{"compound": "Ni2PdSc3", "space_group": "P4/mmm", "system": "(110) facet, 9.0 Å film", "method": "WC", "average DOS within approximately ±0.2 eV of the Fermi level [states/eV per atom]": 0.663}
{"compound": "Cu3Pt4", "space_group": "I4/mmm", "system": "(100) facet, 6.8 Å film", "method": "HISS", "average DOS within approximately ±0.2 eV of the Fermi level [states/eV per atom]": 0.357}
{"compound": "AlAgY", "space_group": "P-6m2", "system": "(11-20) facet, 11.4 Å film", "method": "DFT (PBEsol)", "remark": "doubtful: the cells may differ in a second way, such as a distortion that only some of them made, so their differences needn't come from the stated change", "average DOS within approximately ±0.2 eV of the Fermi level [states/eV per atom]": 0.760}
{"compound": "TiPrNaO4", "space_group": "P4/nmm", "system": "(100) facet, 9.3 Å film", "method": "DFT (PBEsol)", "average DOS within approximately ±0.2 eV of the Fermi level [states/eV per atom]": 0.904, "spin polarisation in the vicinity of the Fermi level [%]": 98.41, "maximum local spin moment [μ_B]": 1.818}